First-principles data

We ran HSE06 on r2SCAN geometries on an In atom (bonded to 5 O at 2.01 to 2.35 Å) in amorphous InGaZnO4 of low density (5.53 g/cm³) (defect-free, quenched sample 2) (remark: such values missed their lab check, which had only other elements; a learned potential made the glass) and found that its ¹¹⁵In NMR quadrupolar coupling parameter C_Q is -392 MHz.